Crystal; Symmetry; Case; Method; Remark; Result
trigonal ordered Hg0.5Zn0.5Se; P3m1, No. 156; in the unit cell of HgZnS2; LC-ωPBE; -; computed minimum vertical band gap 5.571 eV
cubic CaSrSi; F-43m, No. 216; -; PBEsol0; -; "polycrystalline longitudinal elastic wave velocity vl 5.034 km s⁻¹; polycrystalline shear wave velocity 2.958 km s⁻¹; ΘD (elastic) 304.4 K"
monoclinic BiScNa2S4; P2/m, No. 10; -; RS-DDH; -; computed minimum vertical band gap 3.046 eV
Ca2Pb3Bi2O2; P-4m2; -; PBEsol; without LO-TO splitting; highest Γ-point phonon frequency 310 cm⁻¹